- K3Pr2HoTe6 (space group C2/m): r2SCAN+rVV10 conduction-band density-of-states effective mass 1.3 m₀, electron effective density of states (Nc) at 300 K 3.9e+19 cm^-3, gap to the next-higher conduction band 0.20 eV, hole effective mass m_h* 0.55 m₀, density-of-states mass m_d* for holes 0.99 m₀, valence band effective density of states N_v at 300 K 2.5e+19 cm^-3
- Na3Y2PuS6 (space group #12): r²SCAN conduction-band density-of-states effective mass 13 m₀, electron effective density of states (Nc) at 300 K 1.2e+21 cm^-3, gap to the next-higher conduction band in the same spin channel 0.00 eV, energy separation to the opposite-spin conduction band minimum 0.55 eV, density-of-states mass m_d* for holes 15 m₀, valence band effective density of states N_v at 300 K 1.5e+21 cm^-3
- francium hydride (FrH) (space group #221): r2SCAN+rVV10 conduction-band density-of-states effective mass 0.64 m₀, electron effective density of states (Nc) at 300 K 1.3e+19 cm^-3, gap to the next-higher conduction band 2.01 eV, hole effective mass m_h* 0.69 m₀, density-of-states mass m_d* for holes 1.5 m₀, valence band effective density of states N_v at 300 K 4.7e+19 cm^-3
- AgAsO3 (space group C2/c): r²SCAN conduction-band density-of-states effective mass 0.39 m₀, electron effective density of states (Nc) at 300 K 6.1e+18 cm^-3, gap to the next-higher conduction band 2.25 eV, hole effective mass m_h* 3.5 m₀, density-of-states mass m_d* for holes 7.4 m₀, valence band effective density of states N_v at 300 K 5.1e+20 cm^-3